First-principles data

Formula  Space group  Method  Result  measured
monoclinic VSbO2Cl  P2_1/m  HSE06  theoretical band gap 2.18 eV  -
orthorhombic FeSbO4  Cmmm  r2SCAN+U  shear modulus 103 GPa; Young's modulus 265 GPa; Poisson ratio 0.28; density 6.01 g/cm³; hydrostatic bulk modulus 196 GPa; universal anisotropy index 1.4  FeSbO4 (rutile, P42/mnm): density 6 g/cm³ (powder)
tetragonal TiZn2Ga  P4/mmm  r2SCAN  shear modulus 78.0 GPa; Young's modulus 192 GPa; Poisson ratio 0.23; density 7.04 g/cm³; hydrostatic bulk modulus 118 GPa; universal anisotropy index 0.10  -
tetragonal Mn3FeIr12  P4/mmm  r2SCAN  field gradient Vzz (Fe) -0.89 ×10²¹ V/m²; field gradient's asymmetry (Fe) 0.00  -